DFT results

hexagonal La2O3 (P-3m1) (-1.5% uniaxial strain along [11-20]) was studied in PBEsol, where its minimum optical phonon frequency ω_min at the Γ point (imaginary modes negative) equals 103.0 cm^-1, its orientationally averaged electronic relative permittivity ε_r,∞ equals 4.882 and its static refractive index n(0) averaged over directions equals 2.210. Experiment gives unstrained La2O3 (P-3m1) an electronic permittivity of 4 (refractive index squared) and a refractive index of 2.03 (at 589 nm, only one index listed).

Within Tersoff (force field), Ge5Si3 (Pm, #6) (+3.6% biaxial (001) strain at constant perpendicular cell length) is found to have a minimum optical phonon frequency ω_min at the Γ point (imaginary modes negative) of 112.8 cm^-1.